First-principles data

According to LAK, InLu₃C (space group #221) ((110) in-plane biaxial strain of +1.6%, no out-of-plane cell relaxation) has an electronic density of states near the Fermi level (within about 0.2 eV) of 0.098 states/eV per atom.
According to OFR2, Ni3C (space group P6322) has an electronic density of states near the Fermi level (within about 0.2 eV) of 0.657 states/eV per atom.
At the LDA level, CuAg (space group #166) (ε_[0001] = +1.5%, uniaxial) shows an electronic density of states near the Fermi level (within about 0.2 eV) of 0.290 states/eV per atom and an average v_F of 12.15 10⁵ m/s.
According to PBEsol, Ge₃Pb₅ (space group #42) has an electronic density of states near the Fermi level (within about 0.2 eV) of 0.249 states/eV per atom.
At the PBEsol level, FeMnGe (space group #59) (at a pressure of 2 GPa) shows an electronic density of states near the Fermi level (within about 0.2 eV) of 0.600 states/eV per atom, a near-E_F spin polarization of -41.25 % and a largest atomic spin magnetic moment of 2.674 μB.
At the AM05 level, HfTi5C4 (space group P3m1) shows an electronic density of states near the Fermi level (within about 0.2 eV) of 0.315 states/eV per atom.
At the PBEsol level, Hf5Cd4Al (space group P4/mmm) (+1.5% biaxial strain in the (001) plane, other dimensions held) shows an electronic density of states near the Fermi level (within about 0.2 eV) of 0.907 states/eV per atom, a strain energy E_s of 6.115 meV/atom and an avg. in-plane stress (+ = tension) of 3.172 GPa.
At the optB88-vdW level, Ag5Li3 (space group P4/mmm) (+0.5% biaxial strain in the (110) plane) shows an electronic density of states near the Fermi level (within about 0.2 eV) of 0.352 states/eV per atom.